Computed values

orthorhombic antipolar ZrO2 (space group No. 61, Pbca) containing gadolinium on 12.5% of its cation sites and charge-balancing oxygen vacancies on 3.12% of its O sites, film constrained in plane to the (111) net of the polar phase, biaxially strained by -2%, own lowest-energy orientation, alloy modeled by one Zr28Gd4O62 SQS | r2SCAN+rVV10 | effective coordination number of Gd 7.0 | mean bond length of Gd 2.319 Å | effective coordination number of Zr 6.6 | mean bond length of Zr 2.134 Å | effective coordination number of O 3.4 | mean bond length of O 2.148 Å
polar Pca2₁ HfO2 with cation-site Gd and anion-site F fractions of 6.25% and 3.12% respectively, unstressed, disorder represented by a single Hf30Gd2O62F2 quasirandom cell | r2SCAN+rVV10 | effective coordination number of Gd 6.9